Computed values

Ti-W-Rh compound Ti2WRh9 (space group R3m), neutral Rh vacancy defect
functional: r2SCAN with the RPA's correction
Rh vacancy formation energy with RPA correction: 2.85 eV